{"formula": "cubic AuMoTi₂", "sg": "No. 225", "xc": "PET-OMAD-S (machine-learned potential)", "longitudinal sound speed in the polycrystalline material [km/s]": 4.947, "polycrystalline shear wave velocity [km/s]": 2.400, "θD^el [K]": 321.2}